compound  space group  case  theory  cell volume per atom [Å^3/atom]
ordered Zr0.5Ti0.5SiO4  Immm, no. 71  -  PET-OMAD-S (machine-learned potential)  9.7
AgCuInSc  F-43m, no. 216  -1% biaxial strain in the (001) plane  HISS  17.8